Within LAK on r²SCAN geometries, an O atom (bonded to 2 In and 1 Ga; 3.39 Å from the defect) at an O vacancy with one H 2.5 Å away (charge -1; as H on metal; the missing O was bonded to 3 In and 1 Zn; the metals nearest to the vacant site are In at 1.6 Å, In at 1.8 Å, Zn at 2.7 Å, In at 2.7 Å and In at 3.3 Å) in amorphous indium gallium zinc oxide with an atomic ratio of In:Ga:Zn = 5:1:3 (remark: such values missed their lab check; a learned potential made the glass; metals trap two of the electrons, and in HSE06 such forms are almost never as stable as charge +1) is found to have a ¹⁷O C_Q of 3.82 MHz.

A pair made of zirconium-site aluminum and oxygen-site nitrogen (AlZr–NO) in monoclinic zirconia (P2<sub>1</sub>/c) (charge -1, spin 1/2, on the O site with 3 Zr at a mean 2.09 Å, about C1 symmetry, nucleus: Zr with 6 O at 2.04 to 2.29 Å and 1 N at 2.20 Å, 2.2 Å from the atom with the most spin) was studied in HSE06 (remark: this charge is never the stable one; the isotropic part is numerically unsure by about 3 MHz; the isotropic part lacks core polarization), where its isotropic hyperfine parameter a for zirconium-91 equals 16.2 MHz.

A C atom (in C4H10AlO; bonded to 3 H and Al) of reacted AlMe2(OiPr) (split into C4H10AlO (on Cu and O) and CH3 (on O)) on bare Cu2O(111) (coverage 0.81 per nm²) was studied in r²SCAN ΔSCF on r²SCAN+rVV10 geometries (remark: not checked against measurements; another termination may be more stable; the surface is metastable, as it has a lower form; includes a rearrangement of the slab; other products may be lower), where its C 1s BE shift from the gas-phase DMAI value for C with bonds to 3 H and Al equals -1.05 eV, its initial-state part of the C 1s shift (relative to C bonded to 3 H and Al in gaseous AlMe2(OiPr)) equals 0.36 eV and its screening contribution to the C 1s CLS vs. C bonded to 3 H and Al in gas-phase dimethylaluminum isopropoxide equals -1.41 eV.

formation of cyclo[CCHCH(O)CHCH]* and H* from cyclo[CH(O)CHCHCHCH]* on the Ir(100) facet was studied in rev-vdW-DF2, where its d<sub>TS</sub>(C-H), breaking bond equals 1.60 Å, its magnitude of the TS imaginary frequency with the slab atoms held fixed equals 911 1/cm, its Q<sub>ads</sub>^TS (Bader, net) equals -0.71 e and its ZPE difference between transition state and initial state equals -0.20 eV.

Within r2SCAN, CuI (copper(I) iodide) (F-43m) (fully relaxed (111)[-1-12] shear deformation) is found to have an ε<sub>⊥</sub> (normal to the slip plane) at shear strain γ = 21% of 0.6 %, an ε<sub>⊥</sub> (normal to the slip plane) at shear strain γ = 24.5% of 1.0 %, an ε<sub>⊥</sub> (normal to the slip plane) at shear strain γ = 28% of 1.6 %, an ε<sub>⊥</sub> (normal to the slip plane) at shear strain γ = 29.8% of 2.0 % and an ε<sub>⊥</sub> (normal to the slip plane) at shear strain γ = 31.5% of 2.6 %.

Within LAK on r²SCAN geometries, an O atom (bonded to 1 In and 2 Ga at 1.83 to 2.24 Å) in amorphous indium gallium zinc oxide with an atomic ratio of In:Ga:Zn = 3:2:1 (sample 8, generated by quenching, no defect introduced) (remark: such values missed their lab check; a learned potential made the glass) is found to have a ¹⁷O C_Q of 4.35 MHz.

the fcc-Rh(111)/melt-quenched-Ti<sub>2</sub>ON/fcc-Rh(111) stack with a barrier of about 10 Å (energy minimum of 3 small configurations, bottom-up stacking, close-packed rows parallel, lead orientations aligned) was studied in r2SCAN (remark: a learned potential made the glass), where its average Bader charge of Ti atoms in the interlayer equals 1.77 e, its average Bader charge of N atoms in the interlayer equals -1.66 e and its average Bader charge of O atoms in the interlayer equals -1.34 e.

A C atom (in C2H5; bonded to 3 H and C) of reacted ZnEt2 (split into C2H5Zn (on Ge) and C2H5 (on Si)) on clean, dimerized Si<sub>0.5</sub>Ge<sub>0.5</sub>(100) with p(2x2) dimer buckling (surface concentration Γ = 0.82 nm⁻²) was studied in r²SCAN ΔSCF on r²SCAN+rVV10 geometries (remark: not checked against measurements; one random arrangement of the alloy; other products may be lower), where its C 1s XPS binding-energy shift relative to C bonded to 3 H and C in gaseous diethylzinc (DEZ) equals -0.97 eV, its initial-state part of the C 1s shift (relative to C bonded to 3 H and C in gaseous ZnEt2) equals 0.83 eV and its ΔE<sub>FS</sub>(C 1s) relative to C bonded to 3 H and C in gaseous ZnEt2 equals -1.80 eV.

interstitial H near the polar-face SiO<sub>2</sub>/4H-SiC interfaces, model 3 (0.1 Å into the amorphous SiO2 from interface 2, the C face, (000-1), of 4H-SiC against SiO2, bonded to 1 C at charge +1, bonded to 1 Si at charge -1, Fermi level at the VBM of 4H-SiC, against H2 molecules) was studied in HISS (remark: one site in one model; its depth differs with its charge; not checked against measurements), where its formation energy, charge state -1 equals 4.19 eV.

OH⁻-induced splitting of Si(OH)<sub>2</sub>F-OSiH<sub>3</sub> (SiO<sub>2</sub> model cluster) at its Si–O bond under aqueous conditions (6 extra explicit H2O, [etchant] = 1 M, associative pathway) was studied in ωB97M-V/SMD//B3LYP-D4 (remark: this method missed its lab check), where its in vacuo electronic energy contribution to the free energy of activation at 25 °C equals 54.6 kJ/mol, its continuum solvation contribution to the Gibbs energy of activation at 25 °C equals -3.5 kJ/mol, its zero-point component ΔE<sub>ZPE</sub> of the Gibbs activation energy at 25 °C equals -0.8 kJ/mol, its thermal enthalpy term in the activation free energy at 25 °C equals -6.2 kJ/mol and its entropy term (-TΔS) of the free energy barrier at 25 °C equals 14.7 kJ/mol.

Bi_n (n = 6) on O-precovered Mo(110) (½ ML O in threefold hollows, 2×1 periodicity) (most stable 3D or vertical isomer) was studied in r²SCAN+rVV10, where its d<sub>min</sub>(Bi-Bi) in the cluster equals 3.03 Å, its nearest-neighbor distance to a surface Mo atom equals 2.80 Å, its net Bader charge of the cluster equals 0.44 e, its net Hirshfeld spin moment of the cluster equals 0.0 Bohr magnetons and its metal–support adhesion energy of the whole cluster, with the free cluster held in its adsorbed shape (positive if bound) equals 8.89 eV.

Within r²SCAN+rVV10, the band of the antisymmetric C-H stretch of CH3 bonded to N (the higher in wavenumber of 2 such; 2 modes per cell) at the reacting site after the step SiMe3(NMe2) → SiMe3* + NMe2* on InP(110), clean surface (supercell cross-section 1.5 nm²) (remark: the product may have lower forms) is found to have a harmonic band position averaged over modes with intensities as weights of 3041 1/cm, an anharmonicity-corrected wavenumber (Morse model) of 2909 1/cm and a harmonic wavenumber ν̃ of the deuterated analogue (D instead of H) of 2249 1/cm.

Within binary-encounter-Bethe (BEB) theory on G0W0 levels//ωB97X-D3(BJ), gaseous CH2FCH2 (name: 2-fluoroethyl radical) (remark: not checked against measurements) is found to have an electron collisional ionisation rate coefficient in a Maxwellian plasma with kT_e = 2 eV of 1.1e-16 m³/s, an electron collisional ionisation rate coefficient in a Maxwellian plasma with kT_e = 3 eV of 9.1e-16 m³/s, an electron collisional ionisation rate coefficient in a Maxwellian plasma with kT_e = 5 eV of 6.4e-15 m³/s and an electron collisional ionisation rate coefficient in a Maxwellian plasma with kT_e = 10 eV of 3.7e-14 m³/s.

CH<sub>3</sub>CH(CH<sub>3</sub>)OH* → CH<sub>3</sub>CH(CH<sub>2</sub>)OH* + H* on Ru(0001) precovered with 2.9 tmm nm⁻² (1.02 nm² cell, tmm: trimethylenemethane) was studied in optB88-vdW//rev-vdW-DF2 (remark: the same calculation in rev-vdW-DF2 missed its lab check on clean surfaces' barriers), where its energy barrier for the surface reaction from the adsorbed initial state equals 1.48 eV and its transition-state energy referenced to the vapour-phase reactant equals 1.02 eV.

Within r2SCAN, CaO (calcium oxide) (Fm-3m) (fully relaxed (001)[110] shear deformation) is found to have a relative volume change at 21% shear strain of -0.9 %, a relative volume change at 24.5% shear strain of -1.2 %, a relative volume change at 28% shear strain of -1.4 % and a relative volume change at 31.5% shear strain of -1.6 %.

Ta on Ru's site in amorphous Ru70Ta30 (mean over sites) was studied in RPBE on r²SCAN geometries (remark: not checked against measurements; a learned potential made the glass), where its substitutional defect formation energy (bulk Ta and bulk Ru reservoirs) equals -0.05 eV.